According to r²SCAN+U, MnSc3O7 in P21 has an electron effective mass of 22.00 m_0.
At the r²SCAN level, NH<sub>4</sub>Zn<sub>4</sub>(NH<sub>3</sub>)(PO<sub>4</sub>)<sub>3</sub> in P-1, #2 shows an electron effective mass of 0.50 m_0.
At the r²SCAN+U+rVV10 level, Rb<sub>2</sub>TlCrBr<sub>6</sub> in P2<sub>1</sub>/c, #14 shows an electron effective mass of 11.00 m_0.
According to r²SCAN, BiWSbO<sub>6</sub> in C2, #5 has an electron effective mass of 1.50 m_0.
At the r²SCAN+rVV10 level, C<sub>8</sub>H<sub>4</sub>N<sub>2</sub>O<sub>2</sub> in P2<sub>1</sub>/c, #14 shows an electron effective mass of 11.00 m_0.
At the r²SCAN+U level, Sr<sub>2</sub>NbWO<sub>6</sub> in Fm-3m, #225 shows an electron effective mass of 0.67 m_0.
According to r²SCAN+rVV10, TlPmCdCl6 in P-31c has an electron effective mass of 0.85 m_0.
At the r²SCAN+rVV10 level, Na<sub>3</sub>Sr<sub>2</sub>NpS<sub>6</sub> in C2/m, #12 shows an electron effective mass of 6.80 m_0.
According to r²SCAN+rVV10, SnF2 in C2/m has an electron effective mass of 0.72 m_0.
At the r²SCAN+rVV10 level, C4H12N2NiO6S2 in P21/c shows an electron effective mass of 31.00 m_0.
According to r²SCAN+rVV10, Fr2AgInCl6 in Fm-3m, #225 has an electron effective mass of 0.30 m_0.
According to r²SCAN+rVV10, PbRuCl<sub>6</sub> in C2/m, #12 has an electron effective mass of 14.00 m_0.